DFT results

An O atom (neighbours Ga at 1.81 Å (which has 3 O), Ga at 1.84 Å (4 O), Zn at 1.98 Å (4 O); 2.88 Å from the defect) at an O vacancy holding one H (charge -1; as H on metal; the missing O was bonded to 2 In and 1 Ga; nearest metals In at 1.8 Å, In at 1.8 Å, Ga at 2.1 Å, In at 3.1 Å and Ga at 3.2 Å) in a-InGaZnO (In:Ga:Zn = 4:2:3) was studied in HSE06 on r2SCAN geometries (remark: such values missed their lab check; a learned potential made the glass; it may ionize in a larger cell; metals trap two of the electrons, and in HSE06 such forms are almost never as stable as charge +1), where its nuclear quadrupole coupling constant C_Q of ¹⁷O equals 5.05 MHz and its quadrupole asymmetry parameter η equals 0.73.
Within rev-vdW-DF2, an ordered monolayer of the carboxylic acid C7H5F9O2 (R-COOH → RCOO* + H*, R = 1H,1H,2H,2H-perfluorohexyl, H* on a surface anion) on clean AlN(10$\bar{1}$0) surface (surface density 3.24 molecules per nm², 1 in each cell) (remark: this kind of calculation missed its lab check; such tilts were far too large) is found to have a chain tilt with respect to the substrate normal of 45 deg.